Calculated properties

We ran HSE06 on r²SCAN geometries on an O atom (bonded to 3 In; 2.90 Å from the defect) at an O vacancy (charge +2; the missing O was bonded to 3 In and 1 Ga; nearest metals Ga at 2.1 Å, In at 2.3 Å, In at 2.6 Å, In at 2.6 Å and Ga at 3.3 Å) in low-density amorphous structure of InGaZnO4 at 5.53 grams per cubic centimetre (remark: such values missed their lab check; a learned potential made the glass; includes a lasting rearrangement of the glass) and found that its NQCC C_Q for ¹⁷O is 4.13 MHz.
We ran HSE06 on r²SCAN geometries on an O atom (bonded to 3 Ga; 3.29 Å from the defect) at an O vacancy (charge +2; the missing O was bonded to 3 Ga; nearest metals Ga at 2.3 Å, Ga at 2.4 Å, Ga at 2.7 Å, Ga at 3.0 Å and Ga at 3.3 Å) in amorphous Ga2O3 (remark: such values missed their lab check; a learned potential made the glass) and found that its NQCC C_Q for ¹⁷O is 6.54 MHz.
We ran LAK on r²SCAN geometries on an O atom (bonded to 2 In and 2 Ga; 3.49 Å from the defect) at interstitial H (charge +1; as a hydroxyl; nearest metals Zn at 2.3 Å, Zn at 2.3 Å, In at 2.6 Å, Ga at 2.8 Å and In at 3.0 Å) in amorphous 2:1:1 indium-gallium-zinc oxide (remark: such values missed their lab check; a learned potential made the glass) and found that its NQCC C_Q for ¹⁷O is -2.88 MHz.
We ran HSE06 on r²SCAN geometries on an O atom (bonded to 2 In, 1 Ga and 1 Zn; 3.23 Å from the defect) at an O vacancy (charge 0; the missing O was bonded to 1 In and 2 Ga; nearest metals Ga at 1.4 Å, In at 1.9 Å, Ga at 2.0 Å, In at 3.5 Å and In at 3.6 Å) in amorphous In-Ga-Zn oxide (In:Ga:Zn = 4:1:1) (remark: such values missed their lab check; a learned potential made the glass) and found that its NQCC C_Q for ¹⁷O is -3.56 MHz.
We ran LAK on r²SCAN geometries on an O atom (bonded to 3 In and 1 Ga; 3.33 Å from the defect) at an O vacancy holding one H (charge -1; as H on metal; the missing O was bonded to 3 In and 1 Ga; nearest metals Ga at 1.7 Å, In at 1.8 Å, In at 2.5 Å, Ga at 3.6 Å and Ga at 3.7 Å) in indium gallium oxide (amorphous, 1 In per 1 Ga) (remark: such values missed their lab check; a learned potential made the glass; metals trap two of the electrons, and in HSE06 such forms are almost never as stable as charge +1) and found that its NQCC C_Q for ¹⁷O is -1.30 MHz.
We ran r²SCAN with semicore states on an O atom (bonded to 4 Zn at 1.91 to 2.03 Å) in indium zinc oxide (amorphous, 1 In per 1 Zn) (no defects, quench #1) (remark: such values missed their lab check; a learned potential made the glass) and found that its NQCC C_Q for ¹⁷O is 1.15 MHz.
We ran LAK on r²SCAN geometries on an O atom (bonded to 2 In and 2 Ga at 1.90 to 2.28 Å) in amorphous 2:2:1 indium-gallium-zinc oxide (no defects, quench #6) (remark: such values missed their lab check; a learned potential made the glass) and found that its NQCC C_Q for ¹⁷O is 2.79 MHz.
When an O atom (neighbours Zn at 1.88 Å (which has 4 O), In at 2.07 Å (5 O), In at 2.13 Å (5 O); 2.49 Å from the defect) at interstitial H (charge -1; as H on metal; nearest metals Zn at 1.6 Å, In at 2.1 Å, In at 3.1 Å, In at 3.6 Å and Zn at 3.6 Å) in amorphous In-Zn oxide (In:Zn = 2:1) is calculated with r2SCAN (remark: such values missed their lab check; a learned potential made the glass; usually not the lowest form at this charge), the NQCC C_Q for ¹⁷O is 5.31 MHz and the quadrupole asymmetry parameter η is 0.40.
When an O atom (bonded to 4 In at 2.16 to 2.30 Å) in indium gallium oxide (amorphous, 3 In per 1 Ga) (no defects, quench #3) is calculated with r²SCAN with semicore states (remark: such values missed their lab check; a learned potential made the glass), the NQCC C_Q for ¹⁷O is 1.51 MHz.
We ran r2SCAN on an O atom (of a hydroxyl; neighbours Ga at 1.86 Å (which has 4 O), In at 2.13 Å (5 O); H at 0.973 Å; 0.97 Å from the defect) at interstitial H (charge +1; as a hydroxyl; nearest metals Ga at 2.3 Å, Zn at 2.7 Å, In at 2.7 Å, Ga at 2.9 Å and In at 2.9 Å) in amorphous 1:3:2 indium-gallium-zinc oxide (remark: such values missed their lab check; a learned potential made the glass) and found that its NQCC C_Q for ¹⁷O is 7.21 MHz and its quadrupole asymmetry parameter η is 0.77.
When an O atom (bonded to 3 In and 1 Zn at 1.98 to 2.40 Å) in indium zinc oxide (amorphous, 1 In per 3 Zn) (no defects, quench #1) is calculated with r2SCAN (remark: such values missed their lab check; a learned potential made the glass), the NQCC C_Q for ¹⁷O is -0.96 MHz and the quadrupole asymmetry parameter η is 0.19.
When an O atom (bonded to 2 In and 1 Ga; 3.64 Å from the defect) at an O vacancy holding two H (charge +2; as one H on metal and a hydroxyl; the missing O was bonded to 3 In and 1 Zn; nearest metals In at 2.0 Å, Zn at 2.1 Å, In at 2.3 Å, In at 2.7 Å and Ga at 3.1 Å) in amorphous In-Ga-Zn oxide (In:Ga:Zn = 4:2:3) is calculated with LAK on r²SCAN geometries (remark: such values missed their lab check; a learned potential made the glass), the NQCC C_Q for ¹⁷O is 3.67 MHz.
When an O atom (bonded to 1 In and 3 Zn at 1.94 to 2.12 Å) (the 3rd highest in coupling of 3 such) in indium zinc oxide (amorphous, 1 In per 2 Zn) (no defects, quench #1) is calculated with r2SCAN (remark: such values missed their lab check; a learned potential made the glass), the NQCC C_Q for ¹⁷O is -2.11 MHz and the quadrupole asymmetry parameter η is 0.51.
When an O atom (bonded to 4 Ga; to 3 Ga without the defect; 3.41 Å from the defect) at an O vacancy holding one H (charge -1; as H on metal; the missing O was bonded to 3 Ga; nearest metals Ga at 1.5 Å, Ga at 1.7 Å, Ga at 1.9 Å, Ga at 3.3 Å and Ga at 3.5 Å) in gallium zinc oxide (amorphous, 5 Ga per 1 Zn) is calculated with r2SCAN (remark: such values missed their lab check; a learned potential made the glass; metals trap two of the electrons, and in HSE06 such forms are almost never as stable as charge +1), the NQCC C_Q for ¹⁷O is -1.70 MHz and the quadrupole asymmetry parameter η is 0.51.
When an O atom (bonded to 3 In at 2.04 to 2.12 Å) in amorphous 3:1:2 indium-gallium-zinc oxide (no defects, quench #5) is calculated with HSE06 on r²SCAN geometries (remark: such values missed their lab check; a learned potential made the glass), the NQCC C_Q for ¹⁷O is 3.98 MHz.
We ran r2SCAN on an O atom (neighbours In at 2.08 Å (which has 5 O), In at 2.16 Å (6 O), In at 2.19 Å (5 O), In at 2.33 Å (6 O); 2.54 Å from the defect) at an O vacancy (charge 0; the missing O was bonded to 3 In and 1 Zn; nearest metals Zn at 1.6 Å, In at 2.0 Å, In at 2.2 Å, In at 2.4 Å and In at 3.6 Å) in amorphous 5:1:3 indium-gallium-zinc oxide (remark: such values missed their lab check; a learned potential made the glass; it may ionize in a larger cell; the sign means little, as η is near 1) and found that its NQCC C_Q for ¹⁷O is 2.54 MHz and its quadrupole asymmetry parameter η is 0.97.
When an O atom (bonded to 1 In and 2 Ga; 3.73 Å from the defect) at interstitial H (charge -1; as H on metal; nearest metals In at 1.8 Å, Ga at 1.8 Å, Zn at 2.8 Å, Ga at 3.0 Å and In at 3.1 Å) in amorphous 2:3:1 indium-gallium-zinc oxide is calculated with LAK on r²SCAN geometries (remark: such values missed their lab check; a learned potential made the glass; usually not the lowest form at this charge), the NQCC C_Q for ¹⁷O is 4.81 MHz.
When an O atom (bonded to 2 In and 1 Zn; 3.00 Å from the defect) at an O vacancy (charge 0; the missing O was bonded to 1 In and 2 Zn; nearest metals In at 1.8 Å, Zn at 1.8 Å, Zn at 2.2 Å, Zn at 2.8 Å and In at 3.4 Å) in amorphous In-Ga-Zn oxide (In:Ga:Zn = 1:1:2) is calculated with HSE06 on r²SCAN geometries (remark: such values missed their lab check; a learned potential made the glass), the NQCC C_Q for ¹⁷O is 5.91 MHz.
When an O atom (bonded to 4 Zn; to 5 Zn without the defect; 2.55 Å from the defect) at an O vacancy (charge +2; the missing O was bonded to 4 Zn; nearest metals Zn at 2.1 Å, Zn at 2.5 Å, Zn at 2.6 Å, Zn at 2.7 Å and Zn at 3.7 Å) in amorphous In-Zn oxide (In:Zn = 1:5) is calculated with LAK on r²SCAN geometries (remark: such values missed their lab check; a learned potential made the glass; includes a lasting rearrangement of the glass), the NQCC C_Q for ¹⁷O is 3.86 MHz.
We ran r2SCAN on an O atom (bonded to 2 In and 2 Zn; 2.42 Å from the defect) at interstitial H (charge -1; as a hydroxyl; nearest metals Zn at 2.3 Å, Zn at 2.4 Å, Zn at 2.8 Å, Zn at 2.8 Å and In at 2.8 Å) in amorphous 5:1:6 indium-gallium-zinc oxide (remark: such values missed their lab check; a learned potential made the glass; it may ionize in a larger cell; metals trap two of the electrons, and in HSE06 such forms are almost never as stable as charge +1; includes a lasting rearrangement of the glass) and found that its NQCC C_Q for ¹⁷O is -1.89 MHz and its quadrupole asymmetry parameter η is 0.29.
When an O atom (bonded to 1 Ga and 3 Zn at 1.88 to 2.17 Å) in gallium zinc oxide (amorphous, 1 Ga per 5 Zn) (no defects, quench #1) is calculated with r²SCAN with semicore states (remark: such values missed their lab check; a learned potential made the glass; the sign means little, as η is near 1), the NQCC C_Q for ¹⁷O is -2.41 MHz.
When an O atom (bonded to 2 Ga and 1 Zn at 1.84 to 2.06 Å) in amorphous 1:2:1 indium-gallium-zinc oxide (no defects, quench #2) is calculated with r²SCAN with semicore states (remark: such values missed their lab check; a learned potential made the glass), the NQCC C_Q for ¹⁷O is 4.39 MHz.
We ran LAK on r²SCAN geometries on an O atom (bonded to 3 In and 1 Ga at 1.90 to 2.52 Å) in indium gallium oxide (amorphous, 2 In per 1 Ga) (no defects, quench #2) (remark: such values missed their lab check; a learned potential made the glass) and found that its NQCC C_Q for ¹⁷O is -2.49 MHz.
When an O atom (bonded to 2 In, 1 Ga and 1 Zn; 2.90 Å from the defect) (the lower in coupling of 2 such) at an O vacancy holding one H (charge +1; as H on metal; the missing O was bonded to 2 In and 2 Zn; nearest metals Zn at 1.8 Å, Zn at 1.9 Å, In at 2.2 Å, In at 2.6 Å and Ga at 3.4 Å) in amorphous In-Ga-Zn oxide (In:Ga:Zn = 2:1:2) is calculated with HSE06 on r²SCAN geometries (remark: such values missed their lab check; a learned potential made the glass; the sign means little, as η is near 1), the NQCC C_Q for ¹⁷O is -3.18 MHz.